Computed values

According to PBEsol, InAl3N4 in Cm (+0.5% uniaxial strain along [001]) has an energy relative to the unstrained cell of 0.210 meV/atom and a uniaxial stress, positive in tension of 1.258 GPa.
At the PBEsol level, NbP in I41md (-1.5% uniaxial strain along [001]) shows a volume of 16 Å³/atom.
According to r2SCAN, HfSiCSn in P3m1 has a density of states within about 0.4 eV of the Fermi level of 0.451 states/eV per atom.
At the PBE level, Pb2HfRuO6 in I4/m (+1.2% biaxial strain in the (110) plane) shows a net moment of 0.2 μB/atom.